With r²SCAN, we obtain for rhombohedral ordered In₀.₆Al₀.₄P₀.₂Sb₀.₈ in R3m (+3% biaxial strain parallel to (0001), zero out-of-plane strain) a lowest Γ-point phonon frequency excluding acoustic modes (imaginary reported as negative) of 29.90 cm-1.
With r²SCAN, we obtain for trigonal Ga₂Al₂N₃As in P3m1 (at p = 20 GPa) a volumetric change of -10.67 %.
With r2SCAN+D4, we obtain for rhombohedral K₃Au₃P₂ in R3̄m (remark: doubtful) a m_h* (harmonic average over directions) of 0.676 m_e.
Calculations on rhombohedral TaW₂N₃ in R32 with vdW-DF2 yield an enthalpy of formation of -0.55 eV/atom.